Simulation summary

At the DFT (r2SCAN) level, a vacancy on the selenium sublattice next to a substitutional nitrogen impurity at the selenium site in ZnSe (zinc selenide) (charge +1, atom: Se with 4 Zn at 2.37 to 2.50 Å, 4.0 Å from the defect) shows a Bader charge of Se (ground state) of -0.80 e and a change in the Bader charge of Se (from the perfect crystal) of 0.01 e.